Computed values

| Formula | System | Theory | Remark | Result |
|---|---|---|---|---|
| gaseous NbBr2 | name: niobium dibromide | G0W0@ωB97X-D3(BJ)//ωB97X-D3(BJ) | not checked against measurements | binding energy of occupied level 7 (counted from the highest, with levels of like energy grouped) 13.1 eV; binding energy of occupied level 8 (counted from the highest, with levels of like energy grouped) 23.5 eV; binding energy of occupied level 9 (counted from the highest, with levels of like energy grouped) 24.0 eV |
| gaseous Fe(CO)4(CNMe) | name: tetracarbonyl(methyl isocyanide)iron | G0W0@ωB97X-D3(BJ)//ωB97X-D3(BJ) | not checked against measurements | binding energy of occupied level 7 (counted from the highest, with levels of like energy grouped) 15.2 eV; binding energy of occupied level 8 (counted from the highest, with levels of like energy grouped) 15.8 eV; binding energy of occupied level 9 (counted from the highest, with levels of like energy grouped) 16.6 eV; binding energy of occupied level 10 (counted from the highest, with levels of like energy grouped) 17.0 eV; binding energy of occupied level 11 (counted from the highest, with levels of like energy grouped) 18.3 eV; binding energy of occupied level 12 (counted from the highest, with levels of like energy grouped) 19.0 eV |
| gaseous InMe(O2CH) | name: (formato)(methyl)indium | G0W0@ωB97X-D3(BJ)//ωB97X-D3(BJ) | not checked against measurements | binding energy of occupied level 7 (counted from the highest, with levels of like energy grouped) 14.3 eV; binding energy of occupied level 8 (counted from the highest, with levels of like energy grouped) 15.2 eV; binding energy of occupied level 9 (counted from the highest, with levels of like energy grouped) 15.8 eV; binding energy of occupied level 10 (counted from the highest, with levels of like energy grouped) 16.8 eV; binding energy of occupied level 11 (counted from the highest, with levels of like energy grouped) 20.1 eV; binding energy of occupied level 12 (counted from the highest, with levels of like energy grouped) 22.0 eV |
| gaseous TaCl4(OtBu) | name: (tert-butoxo)tetrachlorotantalum | G0W0@ωB97X-D3(BJ)//ωB97X-D3(BJ) | not checked against measurements | binding energy of occupied level 7 (counted from the highest, with levels of like energy grouped) 12.5 eV; binding energy of occupied level 8 (counted from the highest, with levels of like energy grouped) 13.1 eV; binding energy of occupied level 9 (counted from the highest, with levels of like energy grouped) 13.2 eV; binding energy of occupied level 10 (counted from the highest, with levels of like energy grouped) 13.5 eV; binding energy of occupied level 11 (counted from the highest, with levels of like energy grouped) 13.7 eV; binding energy of occupied level 12 (counted from the highest, with levels of like energy grouped) 13.9 eV |
| gaseous IrCp(C2Me2)(CO) | name: (2-butyne)(carbonyl)(cyclopentadienyl)iridium | G0W0@ωB97X-D3(BJ)//ωB97X-D3(BJ) | not checked against measurements | binding energy of occupied level 7 (counted from the highest, with levels of like energy grouped) 10.8 eV; binding energy of occupied level 8 (counted from the highest, with levels of like energy grouped) 10.9 eV; binding energy of occupied level 9 (counted from the highest, with levels of like energy grouped) 13.5 eV; binding energy of occupied level 10 (counted from the highest, with levels of like energy grouped) 14.0 eV; binding energy of occupied level 11 (counted from the highest, with levels of like energy grouped) 14.3 eV; binding energy of occupied level 12 (counted from the highest, with levels of like energy grouped) 14.4 eV |
| gaseous RhClBr | name: bromochlororhodium | G0W0@ωB97X-D3(BJ)//ωB97X-D3(BJ) | not checked against measurements | binding energy of occupied level 7 (counted from the highest, with levels of like energy grouped) 12.1 eV; binding energy of occupied level 8 (counted from the highest, with levels of like energy grouped) 12.2 eV; binding energy of occupied level 9 (counted from the highest, with levels of like energy grouped) 14.0 eV; binding energy of occupied level 10 (counted from the highest, with levels of like energy grouped) 14.0 eV; binding energy of occupied level 11 (counted from the highest, with levels of like energy grouped) 15.1 eV; binding energy of occupied level 12 (counted from the highest, with levels of like energy grouped) 24.0 eV |
| gaseous Cr(acac) | name: (acetylacetonato)chromium | G0W0@ωB97X-D3(BJ)//ωB97X-D3(BJ) | not checked against measurements | binding energy of occupied level 7 (counted from the highest, with levels of like energy grouped) 10.3 eV; binding energy of occupied level 8 (counted from the highest, with levels of like energy grouped) 10.7 eV; binding energy of occupied level 9 (counted from the highest, with levels of like energy grouped) 12.2 eV; binding energy of occupied level 10 (counted from the highest, with levels of like energy grouped) 12.8 eV; binding energy of occupied level 11 (counted from the highest, with levels of like energy grouped) 13.5 eV; binding energy of occupied level 12 (counted from the highest, with levels of like energy grouped) 13.5 eV |
| gaseous Ni(MeCp)2 | name: bis(methylcyclopentadienyl)nickel | G0W0@ωB97X-D3(BJ)//ωB97X-D3(BJ) | not checked against measurements | binding energy of occupied level 7 (counted from the highest, with levels of like energy grouped) 9.9 eV; binding energy of occupied level 8 (counted from the highest, with levels of like energy grouped) 10.3 eV; binding energy of occupied level 9 (counted from the highest, with levels of like energy grouped) 11.7 eV; binding energy of occupied level 10 (counted from the highest, with levels of like energy grouped) 12.1 eV; binding energy of occupied level 11 (counted from the highest, with levels of like energy grouped) 12.2 eV; binding energy of occupied level 12 (counted from the highest, with levels of like energy grouped) 12.3 eV |
| gaseous Ta(NH2)3 | name: triamidotantalum | G0W0@ωB97X-D3(BJ)//ωB97X-D3(BJ) | not checked against measurements | binding energy of occupied level 7 (counted from the highest, with levels of like energy grouped) 26.0 eV |
| gaseous ZrF2Cl | name: chlorodifluorozirconium | G0W0@ωB97X-D3(BJ)//ωB97X-D3(BJ) | not checked against measurements | binding energy of occupied level 7 (counted from the highest, with levels of like energy grouped) 24.6 eV; binding energy of occupied level 8 (counted from the highest, with levels of like energy grouped) 34.7 eV; binding energy of occupied level 9 (counted from the highest, with levels of like energy grouped) 35.6 eV; binding energy of occupied level 10 (counted from the highest, with levels of like energy grouped) 38.0 eV; binding energy of occupied level 11 (counted from the highest, with levels of like energy grouped) 39.1 eV; binding energy of occupied level 12 (counted from the highest, with levels of like energy grouped) 39.2 eV |
| gaseous SiH2(nPr) | name: dihydrido(propyl)silicon | G0W0@ωB97X-D3(BJ)//ωB97X-D3(BJ) | not checked against measurements | binding energy of occupied level 7 (counted from the highest, with levels of like energy grouped) 12.5 eV; binding energy of occupied level 8 (counted from the highest, with levels of like energy grouped) 13.7 eV; binding energy of occupied level 9 (counted from the highest, with levels of like energy grouped) 14.0 eV; binding energy of occupied level 10 (counted from the highest, with levels of like energy grouped) 14.8 eV; binding energy of occupied level 11 (counted from the highest, with levels of like energy grouped) 16.1 eV; binding energy of occupied level 12 (counted from the highest, with levels of like energy grouped) 16.7 eV |
| gaseous Nb(tBu)F4 | name: (tert-butyl)tetrafluoroniobium | G0W0@ωB97X-D3(BJ)//ωB97X-D3(BJ) | not checked against measurements | binding energy of occupied level 7 (counted from the highest, with levels of like energy grouped) 14.7 eV; binding energy of occupied level 8 (counted from the highest, with levels of like energy grouped) 14.9 eV; binding energy of occupied level 9 (counted from the highest, with levels of like energy grouped) 15.3 eV; binding energy of occupied level 10 (counted from the highest, with levels of like energy grouped) 15.6 eV; binding energy of occupied level 11 (counted from the highest, with levels of like energy grouped) 15.6 eV; binding energy of occupied level 12 (counted from the highest, with levels of like energy grouped) 16.3 eV |
| gaseous Pt(O2CH)2 | name: bis(formato)platinum | G0W0@ωB97X-D3(BJ)//ωB97X-D3(BJ) | not checked against measurements | binding energy of occupied level 7 (counted from the highest, with levels of like energy grouped) 12.7 eV; binding energy of occupied level 8 (counted from the highest, with levels of like energy grouped) 13.3 eV; binding energy of occupied level 9 (counted from the highest, with levels of like energy grouped) 14.4 eV; binding energy of occupied level 10 (counted from the highest, with levels of like energy grouped) 16.1 eV; binding energy of occupied level 11 (counted from the highest, with levels of like energy grouped) 16.4 eV; binding energy of occupied level 12 (counted from the highest, with levels of like energy grouped) 16.9 eV |
| gaseous Re(OH)3 | name: trihydroxorhenium | G0W0@ωB97X-D3(BJ)//ωB97X-D3(BJ) | not checked against measurements | binding energy of occupied level 7 (counted from the highest, with levels of like energy grouped) 13.9 eV; binding energy of occupied level 8 (counted from the highest, with levels of like energy grouped) 14.3 eV; binding energy of occupied level 9 (counted from the highest, with levels of like energy grouped) 17.2 eV; binding energy of occupied level 10 (counted from the highest, with levels of like energy grouped) 17.7 eV; binding energy of occupied level 11 (counted from the highest, with levels of like energy grouped) 31.0 eV |
| gaseous GeMe3(CH2tBu) | name: trimethyl(neopentyl)germane | G0W0@ωB97X-D3(BJ)//ωB97X-D3(BJ) | - | binding energy of occupied level 7 (counted from the highest, with levels of like energy grouped) 14.0 eV; binding energy of occupied level 8 (counted from the highest, with levels of like energy grouped) 14.3 eV; binding energy of occupied level 9 (counted from the highest, with levels of like energy grouped) 14.9 eV; binding energy of occupied level 10 (counted from the highest, with levels of like energy grouped) 15.4 eV; binding energy of occupied level 11 (counted from the highest, with levels of like energy grouped) 16.0 eV; binding energy of occupied level 12 (counted from the highest, with levels of like energy grouped) 17.8 eV |
| gaseous PI | name: phosphorus monoiodide | G0W0@ωB97X-D3(BJ)//ωB97X-D3(BJ) | not checked against measurements | binding energy of occupied level 7 (counted from the highest, with levels of like energy grouped) 18.4 eV; binding energy of occupied level 8 (counted from the highest, with levels of like energy grouped) 22.4 eV |
| gaseous Se(SiH3) | name: (silyl)selenium | G0W0@ωB97X-D3(BJ)//ωB97X-D3(BJ) | not checked against measurements | binding energy of occupied level 7 (counted from the highest, with levels of like energy grouped) 13.4 eV; binding energy of occupied level 8 (counted from the highest, with levels of like energy grouped) 17.8 eV; binding energy of occupied level 9 (counted from the highest, with levels of like energy grouped) 18.0 eV; binding energy of occupied level 10 (counted from the highest, with levels of like energy grouped) 21.3 eV; binding energy of occupied level 11 (counted from the highest, with levels of like energy grouped) 22.3 eV |
| gaseous Nb(SiMe3)Cl4 | name: tetrachloro(trimethylsilyl)niobium | G0W0@ωB97X-D3(BJ)//ωB97X-D3(BJ) | not checked against measurements | binding energy of occupied level 7 (counted from the highest, with levels of like energy grouped) 12.5 eV; binding energy of occupied level 8 (counted from the highest, with levels of like energy grouped) 12.8 eV; binding energy of occupied level 9 (counted from the highest, with levels of like energy grouped) 13.2 eV; binding energy of occupied level 10 (counted from the highest, with levels of like energy grouped) 13.5 eV; binding energy of occupied level 11 (counted from the highest, with levels of like energy grouped) 13.9 eV; binding energy of occupied level 12 (counted from the highest, with levels of like energy grouped) 14.0 eV |
| gaseous Ru(CO)4(PMe3) | name: tetracarbonyl(trimethylphosphine)ruthenium | G0W0@ωB97X-D3(BJ)//ωB97X-D3(BJ) | not checked against measurements | binding energy of occupied level 7 (counted from the highest, with levels of like energy grouped) 14.7 eV; binding energy of occupied level 8 (counted from the highest, with levels of like energy grouped) 15.0 eV; binding energy of occupied level 9 (counted from the highest, with levels of like energy grouped) 15.1 eV; binding energy of occupied level 10 (counted from the highest, with levels of like energy grouped) 15.5 eV; binding energy of occupied level 11 (counted from the highest, with levels of like energy grouped) 15.8 eV; binding energy of occupied level 12 (counted from the highest, with levels of like energy grouped) 16.1 eV |
| gaseous LaCp2H | name: bis(cyclopentadienyl)hydridolanthanum | G0W0@ωB97X-D3(BJ)//ωB97X-D3(BJ) | not checked against measurements | binding energy of occupied level 7 (counted from the highest, with levels of like energy grouped) 13.5 eV; binding energy of occupied level 8 (counted from the highest, with levels of like energy grouped) 17.3 eV; binding energy of occupied level 9 (counted from the highest, with levels of like energy grouped) 17.8 eV; binding energy of occupied level 10 (counted from the highest, with levels of like energy grouped) 22.2 eV; binding energy of occupied level 11 (counted from the highest, with levels of like energy grouped) 24.1 eV; binding energy of occupied level 12 (counted from the highest, with levels of like energy grouped) 24.9 eV |
| gaseous Si(iBu)F2 | name: difluoro(isobutyl)silicon | G0W0@ωB97X-D3(BJ)//ωB97X-D3(BJ) | not checked against measurements | binding energy of occupied level 7 (counted from the highest, with levels of like energy grouped) 14.0 eV; binding energy of occupied level 8 (counted from the highest, with levels of like energy grouped) 15.2 eV; binding energy of occupied level 9 (counted from the highest, with levels of like energy grouped) 15.4 eV; binding energy of occupied level 10 (counted from the highest, with levels of like energy grouped) 15.5 eV; binding energy of occupied level 11 (counted from the highest, with levels of like energy grouped) 15.5 eV; binding energy of occupied level 12 (counted from the highest, with levels of like energy grouped) 15.8 eV |
| gaseous WO2(OEt)2 | name: diethoxodioxotungsten | G0W0@ωB97X-D3(BJ)//ωB97X-D3(BJ) | not checked against measurements | binding energy of occupied level 7 (counted from the highest, with levels of like energy grouped) 13.2 eV; binding energy of occupied level 8 (counted from the highest, with levels of like energy grouped) 13.7 eV; binding energy of occupied level 9 (counted from the highest, with levels of like energy grouped) 13.9 eV; binding energy of occupied level 10 (counted from the highest, with levels of like energy grouped) 13.9 eV; binding energy of occupied level 11 (counted from the highest, with levels of like energy grouped) 15.3 eV; binding energy of occupied level 12 (counted from the highest, with levels of like energy grouped) 15.4 eV |
| gaseous SiH2Ph | name: dihydrido(phenyl)silicon | G0W0@ωB97X-D3(BJ)//ωB97X-D3(BJ) | not checked against measurements | binding energy of occupied level 7 (counted from the highest, with levels of like energy grouped) 12.6 eV; binding energy of occupied level 8 (counted from the highest, with levels of like energy grouped) 12.8 eV; binding energy of occupied level 9 (counted from the highest, with levels of like energy grouped) 13.6 eV; binding energy of occupied level 10 (counted from the highest, with levels of like energy grouped) 14.6 eV; binding energy of occupied level 11 (counted from the highest, with levels of like energy grouped) 15.2 eV; binding energy of occupied level 12 (counted from the highest, with levels of like energy grouped) 15.5 eV |
| gaseous Ir(C5Me5)(CO)2 | name: dicarbonyl(pentamethylcyclopentadienyl)iridium | G0W0@ωB97X-D3(BJ)//ωB97X-D3(BJ) | not checked against measurements | binding energy of occupied level 7 (counted from the highest, with levels of like energy grouped) 12.1 eV; binding energy of occupied level 8 (counted from the highest, with levels of like energy grouped) 12.2 eV; binding energy of occupied level 9 (counted from the highest, with levels of like energy grouped) 13.0 eV; binding energy of occupied level 10 (counted from the highest, with levels of like energy grouped) 13.3 eV; binding energy of occupied level 11 (counted from the highest, with levels of like energy grouped) 13.6 eV; binding energy of occupied level 12 (counted from the highest, with levels of like energy grouped) 14.2 eV |
| gaseous TaOI | name: iodooxotantalum | G0W0@ωB97X-D3(BJ)//ωB97X-D3(BJ) | not checked against measurements; a ground state's spin is unsure | binding energy of occupied level 7 (counted from the highest, with levels of like energy grouped) 12.5 eV; binding energy of occupied level 8 (counted from the highest, with levels of like energy grouped) 12.7 eV; binding energy of occupied level 9 (counted from the highest, with levels of like energy grouped) 20.9 eV; binding energy of occupied level 10 (counted from the highest, with levels of like energy grouped) 27.6 eV |
| gaseous Ag(Me-amd) | name: (N,N'-dimethylacetamidinato)silver | G0W0@ωB97X-D3(BJ)//ωB97X-D3(BJ) | not checked against measurements | binding energy of occupied level 7 (counted from the highest, with levels of like energy grouped) 12.0 eV; binding energy of occupied level 8 (counted from the highest, with levels of like energy grouped) 12.3 eV; binding energy of occupied level 9 (counted from the highest, with levels of like energy grouped) 13.1 eV; binding energy of occupied level 10 (counted from the highest, with levels of like energy grouped) 13.7 eV; binding energy of occupied level 11 (counted from the highest, with levels of like energy grouped) 14.1 eV; binding energy of occupied level 12 (counted from the highest, with levels of like energy grouped) 15.0 eV |
| gaseous CoCl2(OH2) | name: aquadichlorocobalt | G0W0@ωB97X-D3(BJ)//ωB97X-D3(BJ) | not checked against measurements | binding energy of occupied level 7 (counted from the highest, with levels of like energy grouped) 12.0 eV; binding energy of occupied level 8 (counted from the highest, with levels of like energy grouped) 12.1 eV; binding energy of occupied level 9 (counted from the highest, with levels of like energy grouped) 12.1 eV; binding energy of occupied level 10 (counted from the highest, with levels of like energy grouped) 13.2 eV; binding energy of occupied level 11 (counted from the highest, with levels of like energy grouped) 13.5 eV; binding energy of occupied level 12 (counted from the highest, with levels of like energy grouped) 13.6 eV |
| gaseous Ta(GeH3)Cl4 | name: tetrachloro(germyl)tantalum | G0W0@ωB97X-D3(BJ)//ωB97X-D3(BJ) | not checked against measurements | binding energy of occupied level 7 (counted from the highest, with levels of like energy grouped) 12.4 eV; binding energy of occupied level 8 (counted from the highest, with levels of like energy grouped) 13.0 eV; binding energy of occupied level 9 (counted from the highest, with levels of like energy grouped) 13.1 eV; binding energy of occupied level 10 (counted from the highest, with levels of like energy grouped) 13.6 eV; binding energy of occupied level 11 (counted from the highest, with levels of like energy grouped) 13.8 eV; binding energy of occupied level 12 (counted from the highest, with levels of like energy grouped) 13.9 eV |